Computed values

InGa$_{2}$AlO$_{6}$ in Cm, no. 8, neutral missing gallium atom (6-fold site), 30-atom cell, from the pure elements by PBEsol -> defect formation enthalpy ΔH$_{f}$ 9.10 eV
(111)-oriented VPt$_{3}$ surface in Pm$\bar{3}$m, no. 221, 6.7 Å film by PBE (remark: doubtful: it includes the strain energy of another functional's geometry) -> γ$_{surf}$ 1.89 J/m^2
In4AlPAs4 in R3m, (11-20) surface, 6.4 Å film by r²SCAN -> computed min. direct gap 1.004 eV
ThWB$_{4}$ in Cmmm, no. 65, tantalum dopant on a tungsten site, 1 in 4 by PBEsol -> mean density of states in a window of roughly ±0.4 eV centred on E$_{F}$ 0.244 states/eV per atom
In$_{2}$SiS in R3m, no. 160, neutral missing sulfur atom, 28-atom cell, from the pure elements by LDA -> defect formation enthalpy ΔH$_{f}$ 2.26 eV
(110)-oriented Zr$_{2}$CN surface in P4/mmm, no. 123, 9.2 Å film by r²SCAN -> mean density of states in a window of roughly ±0.2 eV centred on E$_{F}$ 0.174 states/eV per atom
Cd$_{2}$ZnS$_{2}$Se in I$\bar{4}$m2, no. 119 by PBE0@PBE -> computed min. direct gap 2.745 eV
Al2Ni in P-3m1, (11-20) surface, 9.7 Å film by PBEsol (remark: doubtful: the k-mesh, or the interpolation on it, may be too coarse) -> mean density of states in a window of roughly ±0.2 eV centred on E$_{F}$ 0.556 states/eV per atom
ZnCd$_{2}$S$_{3}$ in Cmc2$_{1}$, no. 36 by PBEsol -> average high-frequency dielectric constant 6.197, zero-frequency electronic refractive index (directional average) 2.490
Li$_{2}$TaNbO$_{6}$ in R3, no. 146, nickel dopant on a lithium site (site 1 of 2), 1 in 8 by r²SCAN -> substitution energy E$_{sub}$ 3.90 eV
In2GaAs2Sb in P3m1, (11-20) surface, 8.6 Å film by PBE+D4 -> conduction band minimum below the vacuum level 3.91 eV
GaAlB$_{2}$N$_{4}$ in P3m1, no. 156, neutral aluminum-on-boron antisite defect (4-fold site), 32-atom cell by LDA -> mean outward displacement of first-shell atoms from the defect site 0.165 Å, maximum displacement of a host atom from its unrelaxed position 0.172 Å
(100)-oriented RuAsN surface in Pmn2$_{1}$, no. 31, 5.7 Å film by r²SCAN -> ionisation energy 4.82 eV
(001)-oriented anti-rutile dititanium nitride surface, 4.5 Å film by revPBE -> γ$_{surf}$ 2.57 J/m^2
Ga7P4As3 in R3, neutral P interstitial, 42-atom cell, from the pure elements by PW91 (remark: doubtful: it includes the strain energy of another functional's geometry) -> defect formation enthalpy ΔH$_{f}$ 3.85 eV
Al2GaN3 in I4/mmm, C substituting for N (next to 2 Al and 4 Ga), 1 in 15 by PBEsol (remark: doubtful: the moment doesn't fit the electron count, so bands are partly filled on this k-mesh) -> net spin magnetization integrated over the cell 0.852 μB, highest spin moment of any atom 0.187 μB
Nb$_{2}$CN in P4/mmm, no. 123 by rVV10 (remark: doubtful) -> mean density of states in a window of roughly ±0.4 eV centred on E$_{F}$ 0.489 states/eV per atom
Mg12Co5Ni in C222 by MACE-MPA-0 (machine-learned potential) -> compression modulus 63 GPa
In$_{2}$GaAl$_{3}$P$_{3}$As$_{3}$ in Cm, no. 8 by HSE06 -> computed min. direct gap 2.199 eV
Sn$_{3}$Ge$_{3}$N$_{8}$ in R$\bar{3}$m, no. 166, neutral tin-on-germanium antisite defect, 28-atom cell by PBEsol -> mean outward displacement of first-shell atoms from the defect site 0.099 Å, maximum displacement of a host atom from its unrelaxed position 0.114 Å
CaCl2-type silicon(IV) oxide, under +0.8% of biaxial strain in the (100) plane by HSE06@PBE -> computed largest energy gap near the Fermi level 7.330 eV, computed ε(lowest unoccupied) − ε(highest occupied) 7.330 eV [expt.: unstrained SiO2 (amorphous): band gap = 8.8 eV (photoconductivity threshold taken as the gap)]
(11$\bar{2}$0)-oriented In$_{2}$GaAlSb$_{4}$ surface in R3m, no. 160, 9.1 Å film by PBE -> ionisation energy 4.64 eV
Mo2S3Se in Pmn21, neutral Se vacancy, 24-atom cell, from the pure elements by MACE-MPA-0 (machine-learned potential) (remark: doubtful: it includes the strain energy of another functional's geometry) -> defect formation enthalpy ΔH$_{f}$ 1.83 eV
(11$\bar{2}$0)-oriented Ga$_{2}$AlAs$_{2}$Sb surface in P3m1, no. 156, 8.4 Å film by HSE06 -> conduction band minimum below the vacuum level 3.77 eV